At the LDA level, GeSb2S4 in R-3m (remark: doubtful: it includes the strain energy of another functional's geometry) shows an energy relative to the I-4m2 structure of 124.2 meV/atom.
According to LDA, NbW in Cmmm has a lowest optical phonon at the zone centre (negative if imaginary) of 172.6 cm⁻¹.